Relaxed structures from a DFT study of In on Ga's site at the P core of the 30° Shockley partial in GaP (F-43m)

They can include metastable forms and reference structures, such as a clean host or a free molecule. Learned potentials proposed many of the starting structures, and made any amorphous part.

The defect in the dipole's cell (Ga287InP288, charge -2), relaxed in r2SCAN:
576
Lattice="20.6184 -18.908 0.9328 19.5518 18.908 -0.8187 0 0 15.4207" pbc="T T T"
P 12.018 9.053 -0.352
Ga 27.629 9.866 -0.269
P 16.531 5.894 -0.181
Ga 25.444 6.688 -0.195
P 18.744 9.036 -0.157
P 25.419 9.046 -0.196
Ga 14.262 9.827 -0.228
P 14.288 12.193 -0.2
Ga 23.286 3.537 -0.095
P 23.226 5.895 -0.145
Ga 18.761 6.675 -0.147
Ga 20.973 9.823 -0.149
P 20.983 12.184 -0.112
Ga 16.531 12.971 -0.124
Ga 23.211 12.978 -0.136
P 23.252 15.338 -0.061
Ga 14.522 0.384 0.03
P 16.592 15.331 -0.039
Ga 18.836 16.131 -0.01
Ga 12.436 -2.786 0.25
Ga 25.827 -2.745 0.225
P 30.426 -3.447 0.385
Ga 10.271 -5.875 0.467
Ga 30.408 -5.835 0.476
P 10.223 -3.516 0.485
P 8.067 -6.701 0.584
Ga 5.931 -2.774 0.705
Ga 32.693 -2.702 0.827
P 6.101 -0.409 0.85
Ga 3.901 0.396 0.923
P 39.622 -0.409 1.073
Ga 37.428 0.395 1.126
P 32.864 -0.356 1.231
P 4.078 2.764 1.158
Ga 6.344 3.538 1.229
P 6.389 5.908 1.317
Ga 33.164 3.603 1.443
P 33.202 5.951 1.477
Ga 8.642 6.667 1.485
P 10.932 2.825 1.578
P 30.951 2.888 1.609
Ga 28.76 6.742 1.611
P 28.744 9.085 1.633
Ga 10.895 9.861 1.552
Ga 13.193 3.534 1.716
P 13.163 5.903 1.65
P 26.561 5.908 1.723
Ga 15.398 6.681 1.732
P 15.389 9.045 1.713
Ga 24.301 9.819 1.742
P 17.719 2.744 1.829
P 24.406 2.75 1.836
Ga 19.94 3.528 1.843
Ga 26.614 3.546 1.775
P 19.883 5.888 1.788
Ga 22.106 6.673 1.782
P 22.08 9.031 1.776
Ga 17.624 9.824 1.768
P 17.642 12.186 1.804
P 24.296 12.171 1.781
Ga 19.876 12.975 1.824
P 28.886 -0.39 1.879
Ga 24.535 0.391 1.932
P 19.928 15.335 1.907
Ga 22.162 16.139 1.89
P 15.638 -0.403 1.988
P 22.327 -0.403 1.965
In 11.068 0.33 2.008
Ga 17.844 0.385 1.962
P 18.008 -16.144 2.124
Ga 20.235 -15.348 2.094
P 20.236 -3.545 2.1
Ga 15.757 -2.761 2.115
Ga 22.457 -2.761 2.103
P 20.299 -12.985 2.167
Ga 15.866 -12.183 2.222
Ga 22.532 -12.199 2.178
P 15.871 -9.829 2.243
P 22.553 -9.835 2.202
Ga 24.789 -9.055 2.244
Ga 18.091 -9.045 2.201
P 18.07 -6.688 2.182
P 24.78 -6.691 2.216
Ga 13.606 -5.907 2.249
Ga 20.291 -5.903 2.168
P 13.553 -3.555 2.193
P 26.974 -3.534 2.194
Ga 29.204 -2.708 2.236
Ga 30.937 0.63 2.24
Ga 27.015 -5.896 2.284
P 29.279 -9.857 2.384
Ga 11.414 -9.044 2.351
P 11.392 -6.694 2.366
P 31.534 -6.664 2.439
Ga 6.96 -5.947 2.539
Ga 9.151 -2.776 2.516
P 6.963 -3.611 2.615
Ga 33.786 -5.911 2.651
P 33.838 -3.548 2.736
Ga 36.104 -2.779 2.83
P 2.76 -0.399 2.844
Ga 7.154 0.373 2.847
Ga 0.556 0.398 2.903
P 36.329 -0.42 3.034
Ga 34.14 0.36 3.13
P 7.448 2.732 3.17
P 9.162 -0.592 3.273
P 34.247 2.75 3.326
Ga 32.096 6.732 3.418
Ga 9.732 3.463 3.469
Ga 29.885 3.702 3.547
P 9.757 5.857 3.459
P 29.858 6.024 3.539
P 12.013 9.045 3.507
Ga 12.003 6.66 3.553
Ga 14.256 9.826 3.629
Ga 27.632 9.835 3.586
P 14.347 2.722 3.684
P 27.727 2.76 3.695
Ga 16.573 3.523 3.736
P 16.526 5.887 3.674
P 23.228 5.891 3.707
Ga 18.757 6.67 3.709
Ga 25.445 6.684 3.658
P 18.74 9.031 3.698
P 25.416 9.037 3.659
Ga 20.968 9.819 3.707
P 14.279 12.196 3.658
P 20.976 12.179 3.744
Ga 16.523 12.971 3.734
Ga 23.201 12.972 3.723
Ga 27.801 0.377 3.822
P 21.073 2.743 3.778
Ga 23.286 3.532 3.757
P 16.577 15.333 3.825
P 23.235 15.331 3.803
Ga 18.82 16.132 3.847
P 19 -0.402 3.89
P 25.608 -0.403 3.897
Ga 14.55 0.362 3.94
Ga 21.204 0.385 3.878
P 21.335 -16.141 4.013
Ga 23.58 -15.35 4.024
P 16.898 -3.55 4.04
Ga 19.108 -2.759 4.014
Ga 16.903 -15.351 4.068
P 16.964 -12.988 4.133
P 23.645 -12.984 4.105
Ga 19.187 -12.198 4.101
P 19.203 -9.836 4.125
Ga 21.431 -9.051 4.125
P 21.415 -6.691 4.103
Ga 16.95 -5.906 4.108
Ga 23.645 -5.91 4.129
P 23.591 -3.55 4.053
Ga 25.818 -2.754 4.087
P 12.391 -0.473 4.079
Ga 25.89 -12.205 4.171
P 25.917 -9.833 4.187
Ga 14.758 -9.049 4.178
P 14.737 -6.698 4.162
P 28.171 -6.664 4.238
P 30.439 -3.443 4.236
Ga 12.463 -2.81 4.161
P 12.542 -9.834 4.253
Ga 28.16 -9.045 4.287
Ga 10.304 -5.971 4.347
Ga 30.412 -5.833 4.329
P 8.075 -6.731 4.442
P 10.278 -3.644 4.383
Ga 5.906 -2.771 4.57
Ga 32.728 -2.733 4.669
Ga 31.003 0.627 4.72
P 5.993 -0.403 4.752
Ga 3.824 0.403 4.821
P 39.589 -0.405 4.929
Ga 37.386 0.395 5
P 4.059 2.768 5.024
P 33.049 -0.412 5.075
Ga 6.329 3.537 5.087
P 6.382 5.907 5.179
Ga 33.184 3.608 5.273
P 33.208 5.953 5.325
Ga 8.635 6.669 5.349
P 30.986 2.871 5.425
Ga 10.891 9.86 5.408
P 10.928 2.643 5.463
P 13.143 5.86 5.505
Ga 28.755 6.736 5.494
P 28.745 9.074 5.502
Ga 13.173 3.479 5.574
Ga 26.605 3.545 5.611
P 19.887 5.889 5.642
P 26.555 5.905 5.58
Ga 15.383 6.658 5.585
Ga 22.109 6.672 5.635
P 15.378 9.026 5.566
P 22.08 9.029 5.63
Ga 17.616 9.811 5.622
Ga 24.302 9.813 5.597
P 24.294 12.166 5.635
P 29.061 -0.339 5.725
P 17.732 2.744 5.68
P 24.399 2.748 5.691
Ga 19.95 3.531 5.696
P 17.635 12.173 5.657
Ga 19.866 12.966 5.679
Ga 22.138 16.133 5.746
P 15.731 -0.415 5.841
P 22.307 -0.406 5.83
Ga 17.911 0.388 5.817
Ga 24.505 0.389 5.809
P 19.911 15.326 5.76
Ga 11.144 0.298 5.944
P 17.996 -16.144 5.982
Ga 20.225 -15.347 5.951
P 20.293 -12.984 6.022
Ga 22.528 -12.197 6.033
P 18.07 -6.689 6.037
Ga 20.291 -5.905 6.023
P 20.234 -3.547 5.956
P 26.994 -3.516 6.047
Ga 15.795 -2.773 5.972
Ga 22.454 -2.763 5.96
Ga 15.87 -12.182 6.073
P 15.873 -9.829 6.097
P 22.552 -9.832 6.057
Ga 18.091 -9.046 6.056
Ga 24.79 -9.05 6.104
P 24.786 -6.683 6.073
Ga 13.634 -5.949 6.111
Ga 27.024 -5.884 6.139
P 13.607 -3.603 6.057
Ga 29.232 -2.676 6.084
P 29.275 -9.856 6.244
Ga 11.434 -9.11 6.209
P 11.437 -6.782 6.221
P 31.529 -6.664 6.296
Ga 6.96 -5.961 6.387
Ga 9.183 -2.909 6.362
Ga 33.78 -5.91 6.515
P 6.956 -3.619 6.468
P 33.823 -3.545 6.613
Ga 36.084 -2.767 6.694
P 2.693 -0.405 6.712
Ga 7.058 0.377 6.722
Ga 0.515 0.403 6.759
P 36.259 -0.402 6.921
P 9.151 -0.62 7.049
Ga 34.051 0.422 7.046
P 7.452 2.718 7.024
P 34.23 2.788 7.194
Ga 9.756 3.432 7.321
P 9.762 5.831 7.303
Ga 32.098 6.703 7.281
Ga 29.891 3.591 7.384
P 29.875 5.945 7.388
Ga 12.003 6.653 7.404
P 12.011 9.038 7.359
Ga 27.627 9.837 7.441
P 14.37 2.729 7.535
P 27.707 2.773 7.542
P 16.531 5.89 7.527
Ga 25.442 6.678 7.515
P 25.415 9.032 7.514
Ga 14.255 9.817 7.482
P 14.281 12.185 7.511
Ga 27.876 0.421 7.618
P 21.076 2.744 7.636
Ga 16.591 3.529 7.586
Ga 23.289 3.534 7.615
P 23.225 5.891 7.564
Ga 18.761 6.672 7.562
P 18.739 9.032 7.553
Ga 20.968 9.817 7.562
P 20.972 12.176 7.599
Ga 16.523 12.965 7.586
Ga 23.196 12.966 7.576
P 25.664 -0.391 7.726
Ga 14.616 0.377 7.739
Ga 21.206 0.386 7.75
P 16.579 15.326 7.672
P 23.218 15.322 7.652
Ga 18.817 16.129 7.702
P 12.46 -0.455 7.795
P 19.008 -0.404 7.766
P 21.325 -16.138 7.87
Ga 16.899 -15.346 7.929
Ga 23.569 -15.342 7.885
P 16.91 -3.556 7.907
P 23.596 -3.543 7.908
Ga 19.117 -2.762 7.876
Ga 25.825 -2.745 7.935
P 16.96 -12.983 7.991
P 23.638 -12.979 7.963
Ga 19.184 -12.196 7.958
Ga 25.887 -12.211 8.033
P 19.202 -9.834 7.982
P 25.914 -9.838 8.046
Ga 14.76 -9.066 8.041
Ga 21.43 -9.049 7.981
P 14.748 -6.716 8.033
P 21.417 -6.687 7.959
Ga 16.957 -5.913 7.97
Ga 23.647 -5.904 7.983
Ga 12.496 -2.816 7.977
P 12.546 -9.862 8.127
Ga 28.156 -9.045 8.145
P 28.166 -6.665 8.096
P 30.424 -3.446 8.096
Ga 10.328 -6.063 8.166
Ga 30.407 -5.834 8.187
P 10.35 -3.755 8.174
P 8.075 -6.733 8.293
Ga 5.88 -2.781 8.419
Ga 32.693 -2.701 8.537
P 5.916 -0.413 8.604
Ga 3.763 0.412 8.667
P 39.588 -0.41 8.786
Ga 37.404 0.397 8.837
P 32.867 -0.355 8.942
P 4.056 2.767 8.878
Ga 6.341 3.512 8.954
P 6.386 5.888 9.037
Ga 33.164 3.602 9.159
P 33.202 5.949 9.2
Ga 8.641 6.651 9.199
P 9.213 -0.62 9.342
P 10.984 2.682 9.313
P 30.951 2.887 9.322
Ga 28.76 6.731 9.323
P 28.748 9.073 9.346
Ga 10.891 9.856 9.261
Ga 13.209 3.515 9.425
P 13.16 5.884 9.357
P 26.56 5.903 9.435
Ga 15.396 6.671 9.44
P 15.384 9.036 9.422
P 17.731 2.746 9.537
P 24.406 2.749 9.548
Ga 26.614 3.543 9.487
P 19.888 5.891 9.497
Ga 22.11 6.676 9.492
P 22.083 9.033 9.485
Ga 17.62 9.818 9.478
Ga 24.306 9.821 9.451
P 17.635 12.18 9.515
P 24.303 12.175 9.485
Ga 19.867 12.969 9.536
P 28.886 -0.389 9.591
Ga 24.539 0.391 9.647
Ga 19.949 3.532 9.551
P 19.909 15.328 9.617
Ga 22.137 16.132 9.603
P 15.697 -0.408 9.698
P 22.332 -0.403 9.685
Ga 11.319 0.345 9.658
Ga 17.888 0.39 9.677
P 17.998 -16.143 9.837
Ga 20.222 -15.343 9.809
P 20.241 -3.546 9.817
Ga 15.792 -2.766 9.827
Ga 22.461 -2.76 9.818
P 20.291 -12.981 9.879
Ga 15.866 -12.188 9.937
Ga 22.524 -12.195 9.892
P 22.548 -9.832 9.914
Ga 18.092 -9.047 9.916
P 18.074 -6.69 9.9
P 24.778 -6.688 9.929
Ga 20.294 -5.905 9.882
P 13.599 -3.581 9.907
P 26.971 -3.532 9.905
Ga 29.203 -2.707 9.947
P 15.874 -9.836 9.962
Ga 24.785 -9.053 9.959
Ga 13.628 -5.934 9.962
Ga 27.012 -5.893 9.995
Ga 9.216 -2.9 10.043
Ga 30.939 0.63 9.953
P 29.277 -9.868 10.093
Ga 11.434 -9.101 10.074
P 11.432 -6.769 10.09
P 31.531 -6.668 10.148
Ga 6.97 -5.942 10.239
P 6.981 -3.596 10.301
Ga 33.783 -5.913 10.361
P 33.834 -3.55 10.447
Ga 36.1 -2.78 10.543
Ga 7.234 0.333 10.468
P 2.675 -0.407 10.572
Ga 0.497 0.403 10.627
P 36.325 -0.422 10.754
Ga 34.137 0.359 10.847
P 7.511 2.686 10.87
P 34.245 2.749 11.043
Ga 32.096 6.734 11.147
Ga 9.793 3.434 11.18
P 9.774 5.834 11.153
P 12.015 9.045 11.214
Ga 29.886 3.702 11.261
P 29.858 6.025 11.255
Ga 12.01 6.661 11.258
Ga 14.257 9.827 11.338
Ga 27.635 9.844 11.291
P 14.366 2.742 11.393
P 27.727 2.761 11.408
Ga 16.59 3.531 11.444
P 16.533 5.893 11.383
P 23.23 5.894 11.419
Ga 18.763 6.674 11.418
Ga 25.447 6.688 11.368
P 18.744 9.035 11.407
P 25.42 9.043 11.368
Ga 20.972 9.822 11.417
P 14.279 12.196 11.368
Ga 16.523 12.971 11.446
Ga 23.207 12.976 11.427
Ga 27.803 0.378 11.536
P 21.074 2.746 11.491
Ga 23.287 3.534 11.469
P 20.981 12.182 11.451
P 16.576 15.332 11.538
P 23.247 15.334 11.496
P 12.36 -0.424 11.628
P 19.002 -0.4 11.617
P 25.609 -0.402 11.612
Ga 14.545 0.384 11.587
Ga 21.207 0.388 11.599
Ga 18.819 16.131 11.563
P 21.323 -16.138 11.726
Ga 23.57 -15.344 11.742
Ga 19.111 -2.758 11.733
Ga 16.9 -15.351 11.784
P 16.963 -12.988 11.85
P 23.638 -12.98 11.818
Ga 19.185 -12.198 11.817
P 19.202 -9.836 11.841
Ga 21.429 -9.05 11.84
P 21.415 -6.689 11.819
Ga 16.952 -5.904 11.826
Ga 23.645 -5.907 11.842
P 16.901 -3.547 11.766
P 23.591 -3.548 11.768
Ga 12.46 -2.784 11.813
Ga 25.818 -2.752 11.8
Ga 25.888 -12.213 11.885
P 25.916 -9.839 11.897
Ga 14.759 -9.051 11.897
P 14.741 -6.701 11.886
P 28.169 -6.664 11.946
P 30.438 -3.444 11.946
P 12.542 -9.831 11.998
Ga 28.158 -9.044 11.992
Ga 10.305 -5.954 12.002
Ga 30.411 -5.833 12.039
P 10.283 -3.617 11.995
P 8.079 -6.72 12.143
Ga 5.917 -2.756 12.268
Ga 32.727 -2.734 12.381
P 6.03 -0.394 12.397
Ga 31.004 0.627 12.434
Ga 3.847 0.395 12.472
P 39.58 -0.408 12.664
Ga 37.38 0.394 12.725
P 4.075 2.759 12.72
P 33.049 -0.414 12.791
Ga 6.358 3.498 12.791
P 6.394 5.883 12.877
Ga 33.183 3.609 12.991
P 33.209 5.955 13.048
Ga 8.64 6.67 13.037
P 30.986 2.872 13.138
Ga 10.893 9.862 13.115
P 10.976 2.696 13.177
P 13.161 5.89 13.213
Ga 28.756 6.751 13.206
P 28.743 9.094 13.214
P 9.085 -0.552 13.274
Ga 13.198 3.52 13.284
Ga 26.606 3.552 13.323
P 26.557 5.913 13.291
Ga 15.397 6.675 13.295
Ga 22.111 6.676 13.346
P 15.388 9.04 13.276
P 22.084 9.034 13.34
Ga 17.625 9.82 13.332
Ga 24.306 9.824 13.306
P 24.303 12.178 13.339
P 29.062 -0.34 13.438
P 17.726 2.748 13.395
P 24.399 2.752 13.403
Ga 19.946 3.531 13.408
P 19.888 5.891 13.353
P 17.644 12.181 13.367
Ga 19.877 12.973 13.389
P 15.661 -0.399 13.541
P 22.305 -0.404 13.548
Ga 11.174 0.337 13.512
Ga 17.864 0.389 13.522
Ga 24.505 0.392 13.524
P 19.932 15.332 13.468
Ga 22.166 16.137 13.451
P 17.995 -16.145 13.696
Ga 20.224 -15.347 13.666
P 20.294 -12.984 13.736
Ga 22.528 -12.196 13.748
Ga 20.29 -5.903 13.738
P 13.567 -3.569 13.749
P 20.233 -3.545 13.674
Ga 15.765 -2.758 13.68
Ga 22.453 -2.761 13.675
Ga 15.87 -12.18 13.79
P 15.872 -9.826 13.816
P 22.553 -9.832 13.769
Ga 18.091 -9.044 13.772
Ga 24.791 -9.049 13.812
P 18.069 -6.687 13.755
P 24.787 -6.682 13.782
Ga 13.612 -5.918 13.811
Ga 27.025 -5.884 13.849
P 26.996 -3.517 13.758
Ga 29.233 -2.676 13.795
P 29.277 -9.856 13.941
Ga 11.414 -9.039 13.932
P 11.393 -6.688 13.946
Ga 9.173 -2.758 13.931
P 31.53 -6.663 14.005
Ga 6.967 -5.934 14.09
Ga 33.781 -5.909 14.225
P 6.982 -3.596 14.156
P 33.825 -3.545 14.325
Ga 36.087 -2.768 14.408
P 2.76 -0.402 14.409
Ga 7.266 0.368 14.357
Ga 0.564 0.398 14.47
P 36.26 -0.404 14.643
P 7.486 2.726 14.739
Ga 34.053 0.42 14.762
P 34.234 2.784 14.905
Ga 9.757 3.497 15.003
P 9.765 5.879 14.996
Ga 32.09 6.729 14.991
Ga 29.891 3.598 15.094
P 29.873 5.955 15.098
Ga 12.012 6.673 15.112
Ga 27.877 0.424 15.328
P 14.354 2.743 15.25
P 21.071 2.745 15.348
P 27.708 2.777 15.252
Ga 16.581 3.531 15.302
P 12.351 -0.451 15.415
P 25.666 -0.391 15.436
P 18.976 -0.4 15.471
Ga 21.183 0.386 15.458
P 21.34 -16.14 15.576
Ga 23.586 -15.35 15.586
Ga 16.902 -15.347 15.642
P 16.886 -3.545 15.615
P 23.599 -3.543 15.618
Ga 19.098 -2.758 15.586
P 16.964 -12.984 15.703
P 23.647 -12.985 15.669
Ga 19.187 -12.196 15.671
Ga 25.896 -12.213 15.728
P 19.205 -9.834 15.694
P 25.918 -9.84 15.748
Ga 14.751 -9.045 15.75
Ga 21.433 -9.049 15.693
P 14.727 -6.692 15.737
P 21.419 -6.688 15.67
Ga 16.942 -5.902 15.678
Ga 23.649 -5.904 15.693
P 12.532 -9.827 15.835
Ga 28.16 -9.048 15.849
P 28.169 -6.667 15.803
